DFT results

HfIrAs [#62] by r2SCAN => E_f -0.87 eV per atom
SrAu5 [P6/mmm] by r2SCAN => magnetic moment 0.00 Bohr magnetons per atom